DFT results

Task: estimate the r2SCAN+rVV10 result for As in #221.
Answer: net magnetic moment 0.0 μB per atom

Q: What does HSE06 give for calcite LuBO3 in R-3c?
A: The net magnetic moment is 0.0 μB per atom.

Q: What does HSE06 give for AgCdInS3 in C2221?
A: The net magnetic moment is 0.0 μB per atom.

Task: estimate the r2SCAN result for marcasite-type NiAs2.
Answer: net magnetic moment 0.0 μB per atom

Q: What does r2SCAN give for Zr3HfN4 in #166?
A: The net magnetic moment is 0.0 μB per atom.

Q: What does r2SCAN+rVV10 give for AgPt2Se3 in P-3m1?
A: The net magnetic moment is 0.0 μB per atom.

Task: estimate the r2SCAN result for V2WO8 in Cm.
Answer: net magnetic moment 0.0 μB per atom

Task: estimate the r2SCAN result for TaTiSr3O7 in #107 (remark: the magnetic order is undecided).
Answer: net magnetic moment 0.1 μB per atom

Q: What does r2SCAN give for Fe4ZrSi2 in #58?
A: The net magnetic moment is 1.3 μB per atom.

Task: estimate the HSE06 result for MgK2GeTe4 in #121.
Answer: net magnetic moment 0.0 μB per atom

Q: What does r2SCAN0 give for GaDy3O6 in #36 (remark: 4f moments left out)?
A: The net magnetic moment is 0.0 μB per atom.

Q: What does r2SCAN give for TiHf2N in #194?
A: The net magnetic moment is 0.0 μB per atom.

Q: What does r2SCAN give for ScAsO4 in #88?
A: The net magnetic moment is 0.0 μB per atom.

Task: estimate the HSE06 result for Sn2Sb2Se5 in #164.
Answer: net magnetic moment 0.0 μB per atom

Task: estimate the r2SCAN result for Pd5K in #191.
Answer: net magnetic moment 0.0 μB per atom

Q: What does r2SCAN give for Sn2Hf in #180?
A: The net magnetic moment is 0.0 μB per atom.